Calculated properties

Within DD-PBE0 on HSE06 geometries, Ti on Si's site next to interstitial O in 4H-SiC (space group P63mc) (4H polytype, charge +1, spin 1/2, on the quasi-cubic site of Si, about Cs symmetry, nucleus: Si with 1 O at 1.69 Å and 3 C at 1.83 to 1.86 Å, 2.67 Å from the atom with the most spin) (remark: the isotropic part lacks core polarization) is found to have an isotropic ²⁹Si hyperfine coupling a of -19.0 MHz and an axial ²⁹Si hyperfine coupling b (A∥ = a + 2b) of -3.88 MHz.